Simulation summary

- BaAu₉Bi₂ (R3̄m, rhombohedral): r2SCAN resistivity times mean free path along worst axis 28.5 ×10⁻¹⁶ Ω m²
- cubic Rb₂KScF₆: r2SCAN electrons per atom (filled shells, F 2p) 5.7, band centre from the valence band top (filled shells, F 2p) -0.79 eV
- BaAg₂In (R3̄m, rhombohedral): r2SCAN electrons per atom (filled shells, In 5p) 3.0, band centre from the Fermi level (filled shells, In 5p) -1.93 eV
- LiRhTiO₄ (Imma, orthorhombic): r2SCAN electrons per atom (filled shells, Rh 4d) 7.3, band centre from the valence band top (filled shells, Rh 4d) -2.60 eV, electrons per atom (filled shells, Ti 3d) 1.9, band centre from the valence band top (filled shells, Ti 3d) -5.03 eV, electrons per atom (filled shells, O 2p) 4.9, band centre from the valence band top (filled shells, O 2p) -4.38 eV